DFT results

LiAl7Si2N10 [P21] by r2SCAN => net magnetization 0.0 μB per atom
rutile (O₂Ti) by vdW-DF3-opt2 => net magnetization 0.0 μB per atom
lanthanum iridium iodide (La₂IrI) [R3̄m] by r²SCAN+rVV10 => net magnetization 0.0 μB per atom
Br₂Sb₂Sn [R3̄m] by rev-vdW-DF2 => net magnetization 0.0 μB per atom
FeCoAl₂ intermetallic [P4/mmm] by r2SCAN => net magnetization 0.0 μB per atom
CoGeHSc [P4/nmm] by r2SCAN => net magnetization 0.0 μB per atom
cobalt platinum oxide (CoPtO₂) [R3̄m] by r2SCAN => net magnetization 0.0 μB per atom
AgBiPo₂ [R3̄m] by r²SCAN+rVV10 => net magnetization 0.0 μB per atom
Pt₂Au₃Al₁₀ intermetallic [Immm] by r2SCAN => net magnetization 0.0 μB per atom
silver vanadium fluoride (AgVF₆) [R3̄] by r²SCAN+rVV10 => net magnetization 0.0 μB per atom
tantalum vanadium silicide (Ta₂VSi) [I4̄2m] by r2SCAN => net magnetization 0.0 μB per atom
CHf₂NTi₄ [Immm] by r2SCAN => net magnetization 0.0 μB per atom
Lu2Al [I4/mcm] by r²SCAN+rVV10 => net magnetization 0.3 μB per atom
Ba2InSbSe5 [Cmc21] by r²SCAN+rVV10 => net magnetization 0.0 μB per atom
sodium cadmium phosphide (NaCdP) [P4/nmm] by HSE06 => net magnetization 0.0 μB per atom
BaLuTe2 [R-3m] by r²SCAN+rVV10 => net magnetization 0.0 μB per atom
Au₄Pb intermetallic [I4/m] by r2SCAN => net magnetization 0.0 μB per atom
lithium tin oxide (Li₂SnO₂) [P2₁/m] by optB86b-vdW => net magnetization 0.0 μB per atom
tetragonal PbTiO3 [P4mm] by PBEsol => net magnetization 0.0 μB per atom
calcium magnesium silver germanide (CaMg₂Ag₂Ge₃) [P4̄m2] by r2SCAN => net magnetization 0.0 μB per atom
IKO₃ [P1] by r2SCAN => net magnetization 0.0 μB per atom
dysprosium scandium sulfide (Dy₃Sc₂S₆) [C2/m] by PBEsol (remark: 4f moments left out) => net magnetization 0.0 μB per atom
ordered Ga₀.₅Al₀.₅Br₂ [Pnna] by r²SCAN+D4 => net magnetization 0.0 μB per atom
LiSi2P3 [Imm2] by r2SCAN => net magnetization 0.0 μB per atom